Computed values

TaBiBa2O6 in No. 148 by hybrid DFT (HSE06) => onset of strong absorption (10 per μm) 4.236 eV, reflectance at 589 nm 14.94 %, refractive index at 589 nm 2.260, extinction coefficient at 589 nm 0.000, refractive index at 193 nm 2.648, extinction coefficient at 193 nm 1.494
LaLu2TaO7 in Cmcm, -0.75% biaxial strain in the (001) plane by DFT (r2SCAN) => onset of strong absorption (10 per μm) 4.772 eV, reflectance at 589 nm 13.59 %, refractive index at 589 nm 2.168, extinction coefficient at 589 nm 0.000, refractive index at 193 nm 2.491, extinction coefficient at 193 nm 0.896
anorpiment (arsenic trisulfide) by rev-vdW-DF2 => onset of strong absorption (10 per μm) 2.286 eV, reflectance at 589 nm 33.07 %, refractive index at 589 nm 3.694, extinction coefficient at 589 nm 0.208, refractive index at 193 nm 1.523, extinction coefficient at 193 nm 1.877 [experimental value: As2S3 (amorphous): refractive index 2.4 (infrared)]
Ga3Sr3Si2SbO14 in No. 150 by r2SCAN0 => onset of strong absorption (10 per μm) 7.335 eV, reflectance at 589 nm 6.217 %, refractive index at 589 nm 1.664, extinction coefficient at 589 nm 0.000, refractive index at 193 nm 1.859, extinction coefficient at 193 nm 0.000
SbTeBr in No. 156, lattice fixed to that of SbSeBr by DFT (r2SCAN) => onset of strong absorption (10 per μm) 1.697 eV, reflectance at 589 nm 43.10 %, refractive index at 589 nm 4.591, extinction coefficient at 589 nm 1.007, refractive index at 193 nm 0.784, extinction coefficient at 193 nm 1.755
TaKN2 in No. 227 by DFT (PBEsol) => onset of strong absorption (10 per μm) 2.387 eV, reflectance at 589 nm 26.33 %, refractive index at 589 nm 3.105, extinction coefficient at 589 nm 0.084, refractive index at 193 nm 2.082, extinction coefficient at 193 nm 0.840
InBiSb2S3Te3 in Pm by PBE0 => onset of strong absorption (10 per μm) 1.750 eV, reflectance at 589 nm 51.65 %, refractive index at 589 nm 5.656, extinction coefficient at 589 nm 1.577, refractive index at 193 nm 1.020, extinction coefficient at 193 nm 1.853
MgV2O6 (magnesium metavanadate) in No. 12 by MVS => onset of strong absorption (10 per μm) 3.489 eV, reflectance at 589 nm 15.07 %, refractive index at 589 nm 2.269, extinction coefficient at 589 nm 0.000, refractive index at 193 nm 1.852, extinction coefficient at 193 nm 1.243
RbAs4N3O6 in No. 191 by DD-r2SCANH => onset of strong absorption (10 per μm) 6.120 eV, reflectance at 589 nm 8.513 %, refractive index at 589 nm 1.824, extinction coefficient at 589 nm 0.000, refractive index at 193 nm 2.398, extinction coefficient at 193 nm 0.658
Li2AgF3 in P-3m1, at 6 GPa by hybrid DFT (HSE06) => onset of strong absorption (10 per μm) 5.752 eV, reflectance at 589 nm 5.163 %, refractive index at 589 nm 1.588, extinction coefficient at 589 nm 0.000, refractive index at 193 nm 1.812, extinction coefficient at 193 nm 0.440
AgBaPO4 in No. 82 by hybrid DFT (HSE06) => onset of strong absorption (10 per μm) 7.172 eV, reflectance at 589 nm 5.130 %, refractive index at 589 nm 1.586, extinction coefficient at 589 nm 0.000, refractive index at 193 nm 1.782, extinction coefficient at 193 nm 0.100
Hf2BiKO6 in No. 146 by DFT (PBEsol) => onset of strong absorption (10 per μm) 3.837 eV, reflectance at 589 nm 16.41 %, refractive index at 589 nm 2.362, extinction coefficient at 589 nm 0.000, refractive index at 193 nm 1.996, extinction coefficient at 193 nm 1.798